| compound | method | remark | result |
|---|---|---|---|
| a single W adatom on bare TiN(111), ending in Ti | rev-vdW-DF2 | the program warned about an electronic state | adatom–Ti bond length (shortest) at the most stable site 2.49 Å; height h at the preferred adsorption site, above the top atom of the clean surface 1.86 Å; q_Bader at the most stable adsorption site -0.90 e; adatom spin moment magnitude (Hirshfeld) at the preferred adsorption site 0.44 Bohr magnetons |
| a single Co adatom on Ti(0001) under 3% of biaxial tension | GGA-PBEsol | functionals disagree on its spin | shortest interatomic distance to Ti at the top of the lowest hopping barrier 2.20 Å; transition-state height above the clean surface's topmost atom, for the lowest-barrier hop 1.52 Å; abs(μ_spin) on the adatom (Hirshfeld, easiest-hop saddle) 0.05 Bohr magnetons |